Computed values

We ran HSE06 on TiMoC2 (space group R3m) and found that its density of states within about 0.2 eV of the Fermi level is 0.037 states/eV per atom.
When Y2Pt2Zn (space group Immm) is calculated with LDA, the density of states within about 0.2 eV of the Fermi level is 0.679 states/eV per atom.
When LaCu2GeSi (space group I4mm, no. 107) is calculated with vdW-DF3-opt2, the density of states within about 0.2 eV of the Fermi level is 0.282 states/eV per atom.
When Ta3Ni (space group Pm-3n, no. 223) is calculated with PBEsol, the density of states within about 0.2 eV of the Fermi level is 0.987 states/eV per atom, the shear modulus (Hill average) is 102.8 GPa, the Young's modulus (Hill average) is 266.5 GPa, the elastic constant C11 is 437.2 GPa, the elastic constant C12 is 108.8 GPa and the elastic constant C44 is 74.38 GPa.